Computed values

mTASK run on Al₇As₄Sb₃ (space group R3), uniaxial strain ∥ [0001]: +1.6% finished: electron effective mass m* = 0.32 m0
rev-vdW-DF2 run on TiNiCl₆ (space group P-31m) finished: electron effective mass m* = 2.94 m0
DFT-r2SCAN run on MgCN2 (space group R-3m), -1% uniaxial strain along [0001] finished: electron effective mass m* = 0.95 m0
DFT-r2SCAN run on AgHgPS₂O₂ (space group C2) finished: electron effective mass m* = 0.35 m0
DFT-HSE06 run on Si2H12B2N2 (space group P21/c) finished: electron effective mass m* = 0.89 m0
HLE17 run on Zn₃SeTe₂ (space group C222), -0.75% biaxial strain parallel to (001) finished: electron effective mass m* = 0.09 m0
r²SCAN+D3(BJ) run on C₂₀H₁₀N₂ (space group P-1), under 4 GPa finished: electron effective mass m* = 2.02 m0
DFT-r2SCAN run on ZnAl₂S₂TeSe (space group P1) finished: electron effective mass m* = 0.28 m0
DFT-HSE06 run on Al₄GeSb₂Se (space group I-42m) finished: electron effective mass m* = 0.17 m0
DFT-PBEsol run on GaAl₄P₄As (space group I-4) (remark: doubtful) finished: electron effective mass m* = 0.32 m0
DFT-HSE06 run on Mg₂AlTaO₆ (space group R3) (remark: doubtful) finished: electron effective mass m* = 2.25 m0
DFT-r2SCAN run on Li₂Al₂SeTe₃ (space group C2) finished: electron effective mass m* = 0.37 m0
DFT (LDA) run on ruthenium tetroxide (RuO₄) (space group C2/c), +2% biaxial strain parallel to (001) finished: electron effective mass m* = 2.23 m0
PBEsol+D3(BJ) run on BaHSeI (space group P6₃mc), cell parameters taken from BaHSI finished: electron effective mass m* = 0.72 m0
r²SCAN+D3(BJ) run on C38H22 (space group P21/c), at 2 GPa (remark: doubtful: the cell isn't fully relaxed) finished: electron effective mass m* = 2.65 m0
DFT-PBEsol run on In3GaAl2As6 (space group Cm), -1.2% biaxial strain in the (001) plane finished: electron effective mass m* = 0.04 m0
DFT-r2SCAN run on Ti2RuNiBi2 (space group I-42d), +1.6% biaxial strain in the (001) plane, other dimensions held finished: electron effective mass m* = 0.96 m0
BEEF-vdW run on C₆H₈Cl₂N₂Pd (space group P2/c), +1% biaxial strain parallel to (010) finished: electron effective mass m* = 1.80 m0
DFT-PBEsol run on potassium hexafluoroiodate (KIF₆) (space group R-3m) (remark: doubtful) finished: electron effective mass m* = 2.86 m0
r²SCAN+D3(BJ) run on C₁₀H₄Cl₂N₂S (space group P-1), under 6 GPa (remark: doubtful) finished: electron effective mass m* = 1.22 m0
DFT-PBEsol run on Pb₆STe₅ (space group C2/m), +1% biaxial strain parallel to (010) finished: electron effective mass m* = 0.12 m0
DFT-HSE06 run on Zr3TiO8 (space group P-43m) (remark: doubtful) finished: electron effective mass m* = 2.50 m0
r²SCAN+rVV10 run on SrCdS₂O₈ (space group R-3) finished: electron effective mass m* = 0.59 m0
rMGGAC run on CH₄N₂Se (space group P-42₁m) (remark: doubtful) finished: electron effective mass m* = 2.11 m0
DFT-r2SCAN run on Ca₄BiTe₂Br (space group Cccm) finished: electron effective mass m* = 0.35 m0
DFT (LDA) run on Mg₄ZnSeTe₄ (space group Cm), +1.5% biaxial strain parallel to (001) finished: electron effective mass m* = 0.15 m0
DFT-r2SCAN run on Si2CO6 (space group C222) finished: electron effective mass m* = 0.54 m0
DFT-PBEsol run on SrMg₄O₅ (space group C2/m) finished: electron effective mass m* = 0.34 m0
GLLB-SC run on tetragonal perovskite strontium zirconate, under 6 GPa finished: electron effective mass m* = 0.76 m0
DFT-r2SCAN run on In4SiO8 (space group C2/m), on the lattice of Y4SiO8 finished: electron effective mass m* = 0.24 m0
rev-vdW-DF2 run on Nb₂Re₂S₇Te (space group Pm) finished: electron effective mass m* = 1.45 m0
DFT-r2SCAN run on NaSrHgBi (space group F-43m), -1.5% biaxial strain parallel to (001) finished: electron effective mass m* = 0.20 m0